DFT results

ScAu2Al (Fm-3m)
functional: r²SCAN
density of states N(E) averaged over approximately E<sub>F</sub> ± 0.4 eV: 0.392 states/eV per atom

BaPtAl<sub>6</sub> (#123), Vac<sub>Al</sub><sup>0</sup> (9-fold site), 32-atom cell
functional: SCAN
density of states N(E) averaged over approximately E<sub>F</sub> ± 0.4 eV: 0.342 states/eV per atom

Ba2CaRuO6 (I4/m), S substituting for O (site 1 of 2), 8.33% S
functional: r²SCAN
remark: not the ground state
density of states N(E) averaged over approximately E<sub>F</sub> ± 0.4 eV: 0.349 states/eV per atom
near-E<sub>F</sub> spin polarization: 80.75 %
net spin magnetization integrated over the cell: 3.998 μ_B
maximum atom-resolved spin moment: 1.434 μ_B

In<sub>4</sub>GaAlSb<sub>6</sub> (#5)
functional: r²SCAN
density of states N(E) averaged over approximately E<sub>F</sub> ± 0.4 eV: 0.375 states/eV per atom

Ca<sub>2</sub>ScPd<sub>4</sub>Ge<sub>3</sub> (#115), Ge<sub>Pd</sub><sup>0</sup> (site 1 of 3), 30-atom cell
functional: GGA-PBEsol
density of states N(E) averaged over approximately E<sub>F</sub> ± 0.4 eV: 0.535 states/eV per atom

YNi<sub>4</sub>Cu<sub>8</sub> (#12), H<sub>i</sub><sup>0</sup>, 26-atom cell
functional: DFT-LDA
density of states N(E) averaged over approximately E<sub>F</sub> ± 0.4 eV: 0.569 states/eV per atom

Sc<sub>2</sub>Mn<sub>3</sub>Al (#166)
functional: vdW-DF-C09
density of states N(E) averaged over approximately E<sub>F</sub> ± 0.4 eV: 1.008 states/eV per atom

LaZrAs (#129), La<sub>Zr</sub><sup>0</sup>, 24-atom cell
functional: r²SCAN
density of states N(E) averaged over approximately E<sub>F</sub> ± 0.4 eV: 0.840 states/eV per atom

NbRuPt<sub>2</sub> (#123), Cu<sub>Pt</sub>, 12.5% Cu
functional: GGA-PBEsol
density of states N(E) averaged over approximately E<sub>F</sub> ± 0.4 eV: 0.519 states/eV per atom

IrGaAl<sub>4</sub> (#70)
functional: vdW-DF2
density of states N(E) averaged over approximately E<sub>F</sub> ± 0.4 eV: 0.319 states/eV per atom

MgIr<sub>2</sub>Sn<sub>2</sub> (#13)
functional: rMS-RPBEl
density of states N(E) averaged over approximately E<sub>F</sub> ± 0.4 eV: 0.398 states/eV per atom

BaIr<sub>2</sub>BAs (#107)
functional: r²SCAN
density of states N(E) averaged over approximately E<sub>F</sub> ± 0.4 eV: 0.311 states/eV per atom

FeRhPdZn (F-43m), Mn substituting for Fe, 1 in 8
functional: GGA-PBEsol
density of states N(E) averaged over approximately E<sub>F</sub> ± 0.4 eV: 0.681 states/eV per atom
near-E<sub>F</sub> spin polarization: -66.72 %
net spin magnetization integrated over the cell: 32.45 μ_B
maximum atom-resolved spin moment: 3.781 μ_B

Hf6NiPd5Ga6 (P-6), close pair
functional: HSE
density of states N(E) averaged over approximately E<sub>F</sub> ± 0.4 eV: 0.256 states/eV per atom

La<sub>2</sub>Au<sub>3</sub>Cu (#25), Ni<sub>Au</sub> (next to 3 Au), 1 in 12
functional: r2SCAN+rVV10
density of states N(E) averaged over approximately E<sub>F</sub> ± 0.4 eV: 0.662 states/eV per atom

monoclinic W₃ReSe₇Te (Pm)
functional: DFT-LDA
density of states N(E) averaged over approximately E<sub>F</sub> ± 0.4 eV: 0.225 states/eV per atom

Ti3Ni4 (R-3), Rh substituting for Ni (14-fold site), 1 in 16
functional: TM
density of states N(E) averaged over approximately E<sub>F</sub> ± 0.4 eV: 0.827 states/eV per atom

Zr3InC (Cmcm), Sn substituting for In, 1 in 6
functional: r²SCAN
density of states N(E) averaged over approximately E<sub>F</sub> ± 0.4 eV: 0.581 states/eV per atom

ZrMoSi (Pnma)
functional: MS-B86bl
density of states N(E) averaged over approximately E<sub>F</sub> ± 0.4 eV: 0.452 states/eV per atom

Ba<sub>2</sub>SnBi<sub>2</sub> (#127), Vac<sub>Sn</sub><sup>0</sup>, 30-atom cell
functional: r²SCAN
density of states N(E) averaged over approximately E<sub>F</sub> ± 0.4 eV: 0.402 states/eV per atom

TiAgCu<sub>4</sub> (#216), Au<sub>Cu</sub>, 1 in 16
functional: r²SCAN
density of states N(E) averaged over approximately E<sub>F</sub> ± 0.4 eV: 0.595 states/eV per atom

Ta6NbMo (Cmmm)
functional: rev-vdW-DF2
density of states N(E) averaged over approximately E<sub>F</sub> ± 0.4 eV: 1.253 states/eV per atom

HfCuAl2 (P4/mmm), neutral Cu-on-Hf antisite, 32-atom cell
functional: r²SCAN
density of states N(E) averaged over approximately E<sub>F</sub> ± 0.4 eV: 0.359 states/eV per atom

BaIrNiAs<sub>2</sub> (#119), Ni<sub>i</sub><sup>0</sup>, 25-atom cell
functional: vdW-DF-C09
density of states N(E) averaged over approximately E<sub>F</sub> ± 0.4 eV: 0.576 states/eV per atom